{"compound": "Ta2O5 glass", "system": "substitutional C impurity at the Ta site, site-averaged", "method": "HSE", "remark": "this method failed its lab check; a learned potential made the glass", "charge-state transition level (-1/-3) referenced to the VBM [eV]": 4.47, "charge-state transition level (-1/-3) under the CBM [eV]": 0.42}
{"compound": "amorphous AlN", "system": "Al vacancy, mean over sites", "method": "r²SCAN", "remark": "the same calculation in HSE06 failed its lab check in oxides; a learned potential made the glass", "charge-state transition level (-1/-2) referenced to the VBM [eV]": 0.87, "charge-state transition level (-2/-3) referenced to the VBM [eV]": 1.22, "charge-state transition level (-1/-3) referenced to the VBM [eV]": 1.05}
{"compound": "SiO2 glass", "system": "substitutional Ba impurity at the Si site, site-averaged", "method": "HSE", "remark": "this method failed its lab check; a learned potential made the glass; HSE06 spreads holes too much in silica", "charge-state transition level (0/-1) referenced to the VBM [eV]": 3.84, "charge-state transition level (0/-1) under the CBM [eV]": 3.65, "charge-state transition level (-1/-2) referenced to the VBM [eV]": 4.21, "charge-state transition level (-1/-2) under the CBM [eV]": 3.29, "charge-state transition level (0/-2) referenced to the VBM [eV]": 4.03, "charge-state transition level (0/-2) under the CBM [eV]": 3.47}
{"compound": "amorphous La2O3", "system": "Tl on La's site, mean over sites", "method": "HSE", "remark": "this method failed its lab check; a learned potential made the glass", "charge-state transition level (+1/0) referenced to the VBM [eV]": 0.55, "charge-state transition level (+1/0) under the CBM [eV]": 4.20, "charge-state transition level (0/-1) referenced to the VBM [eV]": 2.59, "charge-state transition level (0/-1) under the CBM [eV]": 2.16, "charge-state transition level (-1/-2) referenced to the VBM [eV]": 1.63, "charge-state transition level (-1/-2) under the CBM [eV]": 3.13}
{"compound": "SrTiO3 glass", "system": "substitutional H impurity at the O site, site-averaged", "method": "HSE", "remark": "this method failed its lab check; a learned potential made the glass; the carrier often lies away from the defect", "charge-state transition level (0/-1) referenced to the VBM [eV]": 4.09, "charge-state transition level (0/-1) under the CBM [eV]": 0.72, "charge-state transition level (+1/-1) referenced to the VBM [eV]": 4.00, "charge-state transition level (+1/-1) under the CBM [eV]": 0.80}
{"compound": "ZrO2 glass", "system": "O interstitial, site-averaged", "method": "HSE", "remark": "this method failed its lab check; a learned potential made the glass", "charge-state transition level (0/-2) referenced to the VBM [eV]": 1.92, "charge-state transition level (0/-2) under the CBM [eV]": 3.29}
{"compound": "InGaZnO4 glass", "system": "interstitial Au, site-averaged", "method": "HSE", "remark": "this method failed its lab check; a learned potential made the glass; often metastable", "charge-state transition level (+1/0) referenced to the VBM [eV]": 3.39, "charge-state transition level (+1/0) under the CBM [eV]": -0.69, "charge-state transition level (0/-1) referenced to the VBM [eV]": 2.33, "charge-state transition level (0/-1) under the CBM [eV]": 0.37, "charge-state transition level (+1/-1) referenced to the VBM [eV]": 2.92, "charge-state transition level (+1/-1) under the CBM [eV]": -0.23}
{"compound": "amorphous HfSiO4", "system": "Ce on Si's site, mean over sites", "method": "HSE", "remark": "this method failed its lab check; a learned potential made the glass; the carrier often lies away from the defect", "charge-state transition level (+1/0) referenced to the VBM [eV]": 0.72, "charge-state transition level (+1/0) under the CBM [eV]": 5.22}